DFT results

Compound	Space group	Theory	Result
La2Pt2Zn3	C2/m	DFT-r2SCAN	nearest-neighbour Pt–Zn distance 2.63 Å; nearest-neighbour La–Pt distance 3.03 Å
C12H13CuN3O8	P-1	r2SCAN+rVV10	shortest N–N bond length 1.34 Å; shortest C–C bond length 1.38 Å; nearest-neighbour Cu–O distance 1.93 Å
La2AuTe	Cmcm	r2SCAN+rVV10	shortest Au–Au bond length 3.15 Å; nearest-neighbour La–Au distance 3.21 Å; nearest-neighbour La–Te distance 3.22 Å
KCuAlF6	Pnma	DFT-r2SCAN	nearest-neighbour Al–F distance 1.79 Å; nearest-neighbour Cu–F distance 1.87 Å; nearest-neighbour K–F distance 2.80 Å